Simulation summary

Formula; Symmetry; Method; Result
Ba2CuZnO4; P4/mmm, tetragonal; HSE; theoretical least direct gap 2.62 eV
Ag5Zn2F12; C2/m, monoclinic; HSE; theoretical least direct gap 1.50 eV
MnPtI6; P-31m, trigonal; HSE; "theoretical least direct gap 1.69 eV; theoretical band gap with spin-orbit coupling 1.27 eV"
Sr4Sn4O11; Pm; GW (G0W0 from r2SCAN); "theoretical least direct gap 1.67 eV; quasiparticle weight at valence top 0.77; quasiparticle weight at conduction bottom 0.79; theoretical band gap with spin-orbit coupling 1.02 eV; theoretical least direct gap with spin-orbit coupling 1.67 eV"